DFT results

TaBe2C2 (#164), nonmagnetic calculation by DFT-PBE -> volume 9 Å³ per atom
Rb5Lu(O2)4 (#82) by DFT-r2SCAN -> density 4.52 g/cm³, energy above competing phases 30 meV/atom, cohesive energy 3.73 eV/atom
ThMn2Si2 (#139) by r2SCAN+rVV10 -> net moment 0.0 μB per atom
LuBr3 (#167) by r2SCAN+rVV10 -> volume 31 Å³ per atom